At the HSE06 level, tetragonal Ag2CuRu2 in No. 139 shows an electronic density of states near the Fermi level (within about 0.2 eV) of 0.588 states/eV per atom. At the HSE06 level, orthorhombic Ni2AgCu5 in No. 25 ([100] axis strained uniaxially by -2%) shows a mean atomic volume of 12.2 Å³/atom. At the SOGGA11-X level, cubic Ca6HfS8 in No. 225 ([111] axis strained uniaxially by +1.5%) shows a calculated minimum direct band gap of 5.097 eV. At the PBEsol level, an isolated sheet of ZrS2 (lattice fixed to that of SnS2) shows an ionisation energy of 6.40 eV. At the r2SCAN level, triclinic KGaBr6 in No. 1 ([001] axis strained uniaxially by -1%) shows a calculated band gap of 2.46 eV. According to PET-OMAD-S (machine-learned potential), tetragonal Ti2VPtN in No. 123 (-1.5% biaxial (110) strain at constant perpendicular cell length) has a strain-induced change in total energy of 9.356 meV atom⁻¹ and an average in-plane stress (tensile positive) of -8.123 GPa. At the M06-SX level, Ca5Cd4Al in P4/mmm shows a calculated band gap of 0.00 eV. At the PET-OMat-S (machine-learned potential) level, orthorhombic Au2CoGeS4 in No. 31 (remark: not the ground state; doubtful: it relaxed to a cell whose proportions differ from the given one's by over 8%) shows a mean atomic volume of 22.8 Å³/atom. At the MS0 level, tetragonal CrZn3 in No. 139 (ferromagnetic (110) sheets with alternating magnetization) shows a net magnetization of 0.00 μB per atom. At the PBEsol+DMFT level, ε-Co3N (+1.6% equibiaxial strain in (10-10)) shows a long-time d-shell moment in the paramagnet (maximum over sites) of 0.543 μB, a largest instantaneous d-shell magnetic moment of 1.564 μB and a mass enhancement m*/m of 2.080. At the r2SCAN level, tetragonal ordered Hg0.25Zn0.75Se in No. 121 shows a G_VRH of 25.07 GPa, a polycrystalline Young's modulus (Hill) of 66.25 GPa, a single-crystal elastic constant C11 of 82.57 GPa, a single-crystal elastic constant C12 of 51.65 GPa and a single-crystal elastic constant C13 of 51.50 GPa. At the PBEsol level, tetragonal ZrAlMoN3 in No. 107 shows a mean atomic volume of 10.1 Å³/atom.